DFT results

formula; space group; system; functional; AMSET electron mobility along the second-best axis at 300 K [cm²/(V s)]; POP share of the total electron scattering rate at 300 K (pure crystal) [%]; inverse electron lifetime due to polar phonons in the impurity-free crystal at 300 K [per ps]; μ_e (n = 10¹⁹ cm⁻³, 300 K, AMSET) [cm²/(V s)]; electrical conductivity at an electron concentration of 10¹⁹ cm⁻³ and 300 K (AMSET) [S/cm]; peak n-type thermoelectric power factor S²σ at 300 K along the most favorable axis, from AMSET [μW/(cm K²)]
Ba3ThTe7; Imm2, No. 44; temperature: 300, carriers: electrons, doping: 19; r2SCAN meta-GGA; 18; 84; 96.6; 49; 78; 23.9
Ba2Sc2O5; Pbam, No. 55; temperature: 300, carriers: electrons, doping: 19; r2SCAN meta-GGA; 13; 99; 104.7; 19; 30; 7.5
ZrNbO4F; P2221; temperature: 300, carriers: electrons, doping: 19; r2SCAN meta-GGA; 9; 94; 96.6; 10; 16; 20.5